Q: What does HSE06 on r2SCAN geometries give for an O atom (bonded to 3 In; 3.70 Å from the defect) at interstitial H (charge +1; as a hydroxyl; nearest metals Ga at 2.4 Å, In at 2.4 Å, Ga at 2.6 Å, Ga at 2.6 Å and In at 2.8 Å) in indium gallium oxide (amorphous, 2 In per 1 Ga) (remark: such values missed their lab check; a learned potential made the glass; includes a lasting rearrangement of the glass)?
A: The quadrupole coupling C_Q of ¹⁷O is 4.68 MHz.

Task: estimate the ωB97M-V//PBE0-D3(BJ) result for the gas-phase reaction Bi(SiH3)3 → Bi(SiH3)2 + SiH3 (remark: not checked against measurements).
Answer: bond dissociation enthalpy at 298 K 223.4 kJ/mol, Gibbs energy of reaction at 298 K and 1 bar 176 kJ/mol, Gibbs energy of reaction at 500 K and 1 bar 142 kJ/mol and Gibbs energy of reaction at 700 K and 1 bar 109 kJ/mol

Q: What does DFT-PBEsol give for the point defect H_i in alpha-beryllium monoxide (net charge +1 e) (remark: its small supercell probably lowers the symmetry; rough, as an atom is too loosely held to be harmonic)?
A: The stretching force constant between H and O (the nearest O) is 43.5 eV/Å², the stretching force constant between H and Be (the nearest Be) is 3.1 eV/Å², the stretching force constant between H and O (the 2nd nearest O) is -0.7 eV/Å², the stretching force constant between H and Be (the 2nd to 3rd nearest Be) is 1.9 eV/Å², the stretching force constant between H and O (the 3rd to 4th nearest O) is -0.7 eV/Å² and the stretching force constant between H and Be (the 4th nearest Be) is 1.9 eV/Å².

Q: What does DFT-PBEsol give for monoclinic (P21/c) ZrO2 with Ca on 3.12% of the cation sites and compensating vacancies on 1.56% of the O sites (clamped to the polar phase's (001) plane at -1% biaxial strain, in its own lowest orientation, one quasi-random Zr31CaO63 cell) (remark: not checked against measurements)?
A: The mean static permittivity (at fixed strain) is 19.8, the static permittivity normal to the film (at fixed strain, with its long axis along the film's normal and its twofold axis in the film's plane) is 16.7, the mean optical permittivity is 5.25, the lowest principal static permittivity (at fixed strain) is 16.4, the middle principal static permittivity (at fixed strain) is 21.1 and the highest principal static permittivity (at fixed strain) is 21.9.

Q: What does rev-vdW-DF2 on r2SCAN+rVV10 geometries give for the reaction Si-CH3 + H2O → Si-OH + CH4 of one molecule with one Si-CH3 bond in organosilica glass (SiCOH) with Si:CH3 = 3:2 (model composition Si27C18O45H54) (arithmetic mean across 3 typical bonds) (remark: barely checked against measurements; the glass is a bond-switching model; probably about 0.2 eV too low, to judge by coupled cluster on molecules)?
A: The transition-state energy (relative to the free gas and the empty glass) is 1.75 eV and the activation barrier (from the molecule's lowest state beside the bond) is 2.10 eV.

Q: What does transition-state theory on optB88-vdW//r2SCAN+rVV10 give for the reaction HfCl4 → HfCl3* + Cl* at a full inhibitor layer of pentanenitrile (bound by BuCN → C5H8N* + ½ H2; 2.5 per nm²), less one molecule per cell, on bare (0001) face of ruthenium (A = 1.57 nm², P = 10 Pa) (remark: not checked against measurements; other bonds change too; with estimated vibrations)?
A: The Arrhenius activation energy of the reaction from the adsorbed state (250 °C) is 0.36 eV, the log10 of the rate constant of the reaction from the adsorbed state in s⁻¹ (250 °C) is 9.7, the log10 of the reverse rate constant in s⁻¹ (250 °C) is 12.2 and the log10 of the forward rate per site in s⁻¹, ignoring the reverse reaction (250 °C) is 4.1.

Task: estimate the scalar-relativistic CCSD(T) result for the Na–Kr pair (neutral atoms, isolated) (ΔE = E_pair − ΣE_atom, lowest electronic state identified) (remark: not checked against measurements).
Answer: interaction energy (1.8 Å apart) 4.940 eV, interaction energy (2 Å apart) 2.426 eV, interaction energy (2.2 Å apart) 1.219 eV, interaction energy (2.4 Å apart) 0.642 eV, interaction energy (2.6 Å apart) 0.362 eV and interaction energy (2.8 Å apart) 0.221 eV

Task: estimate the DFT-r2SCAN result for Li on C's site in 3C-SiC (F-43m) (charge +3, Li relaxed off the site, like an interstitial beside a vacancy).
Answer: displacement of Li from the lattice site 1.73 Å

Task: estimate the HSE06 + Boltzmann transport with a constant mean free path result for CdPt2Sr2 (Immm) (relaxed using the r2SCAN functional, a the shortest axis and c the longest) (remark: the same calculation in r2SCAN missed its lab check).
Answer: apparent carrier density from the size of the mean Hall coefficient at 295 K 8.20 ×10²² cm⁻³ and Hall mobility at 295 K per nm of mean free path 0.469 cm²/(V s)

Q: What does transition-state theory on rev-vdW-DF2//r2SCAN+rVV10 give for the reaction Hf(NEtMe)4 → Hf(NEtMe)3* + NEtMe* (Hf(NEtMe)4 = tetrakis(ethylmethylamido)hafnium) at a full inhibitor layer of 3-hexyne (bound by hexyne → C6H9* + ½ H2; 2.7 per nm²), less one molecule per cell, on bare (111) face of copper (A = 1.48 nm², P = 10 Pa) (remark: not checked against measurements; the inhibitors move aside, over an unknown barrier; with estimated vibrations)?
A: The log10 of the rate constant of the reaction from the adsorbed state in s⁻¹ (250 °C) is -10.8.

Q: What does DFT-HSE06 give for a-Al2O3/a-In3GaZn2O8 interface with a nearby oxygen vacancy (1.2 Å from interface 1 in a-Al2O3, coordinated by 3 Al) (remark: one site in one model; one charge is only metastable; not converged with the cell's size; a lower structure may be missing; this method missed its lab check)?
A: The transition level above valence band of amorphous In3GaZn2O8 (+2/+1) is 5.49 eV, the transition level below conduction band of amorphous In3GaZn2O8 (+2/+1) is -3.22 eV, the transition level above valence band of amorphous Al2O3 (+2/+1) is 5.37 eV, the transition level below conduction band of amorphous Al2O3 (+2/+1) is 0.06 eV, the transition level above valence band of amorphous In3GaZn2O8 (+2/0) is 4.18 eV and the transition level below conduction band of amorphous In3GaZn2O8 (+2/0) is -1.91 eV.

Task: estimate the LAK on r2SCAN geometries result for a Ga atom (neighbours O at 1.88, 1.91, 2.06 and 2.08 Å; H at 1.60 Å; nearest metal Ga at 3.05 Å; 1.58 Å from the defect) at an O vacancy holding two H (charge 0; as two H on metals; the missing O was bonded to 3 Ga; nearest metals Ga at 1.6 Å, Ga at 2.1 Å, Ga at 2.8 Å, Ga at 2.9 Å and Zn at 3.3 Å) in amorphous InGaZnO4 quenched at 3 K/ps (remark: such values missed their lab check; a learned potential made the glass; includes a lasting rearrangement of the glass).
Answer: quadrupole coupling C_Q of ⁷¹Ga -25.4 MHz and field-gradient asymmetry η 0.30

Q: What does DFT (LDA) give for polar o-HfO2 with 12.5% of the cations replaced by Ce ((111) layer strained biaxially by +2%, random alloy modelled by a single Hf28Ce4O64 SQS, no domain walls, long axis as 1 and polarization direction as 3, fluorite taken as the nonpolar reference) (remark: not checked against measurements)?
A: The piezoelectric constant e33 is -1.38 C/m², the piezoelectric constant e31 is -1.68 C/m², the piezoelectric constant e32 is -1.30 C/m², the piezoelectric constant e15 is -0.22 C/m² and the piezoelectric constant e24 is 0.72 C/m².

Task: estimate the rev-vdW-DF2//r2SCAN+rVV10 result for ZrCp(NMe2)3 adsorbed on hydroxylated monoclinic HfO2(-111), with 2.3 terminal OH, 2.3 bridging OH and 2.3 H2O per nm² (molecular adsorbate, areal density 0.76 nm⁻²) (remark: not checked against measurements).
Answer: adsorption energy (negative if bound) -0.82 eV

Task: estimate the harmonic transition-state theory on RPBE//rev-vdW-DF2 result for the dissociation of adsorbed RhF3 into adsorbed RhF2 and F on the Al/Rh-terminated RhAl(110) surface.
Answer: log10 of the forward rate constant in s⁻¹ (200 °C) 6.6, log10 of the forward rate constant in s⁻¹ (300 °C) 7.7, log10 of the forward rate constant in s⁻¹ (400 °C) 8.5 and log10 of the backward rate constant in s⁻¹ (300 °C, per site at unit coverages) -0.6

Task: estimate the DFT-PBEsol result for Ni2HfSb (P63/mmc) (r2SCAN structure).
Answer: mean Fermi velocity 3.36 ×10⁵ m/s